Computed values

compound & case & theory & remark & quadrupole coupling C_Q of ¹⁷O [MHz] \\
\hline
glassy InGaZnO$_{4}$ & O atom (bonded to 3 In and 1 Ga; to 2 In and 1 Ga without the defect; 3.14 Å from the defect) at an O vacancy holding two H (charge 0; as one H on metal and a hydroxyl; the missing O was bonded to 3 In; nearest metals In at 2.0 Å, In at 2.1 Å, In at 2.3 Å, Zn at 3.0 Å and Zn at 3.2 Å) & HSE06 on r²SCAN geometries & such values missed their lab check; a learned potential made the glass; it may ionize in a larger cell; includes a lasting rearrangement of the glass & -1.79 \\